Calculated properties

r²SCAN+rVV10 on rescaled rev-vdW-DF2 geometries gives inward diffusion of S at the Nb(110) surface (1.6 S atoms/nm², from its most stable site up to 2.15 Å deep to that 2.15 to 4.3 Å deep) (remark: not checked against measurements; a host atom moved far off its site) an overall ΔE‡ (no ZPE correction) of 2.00 eV.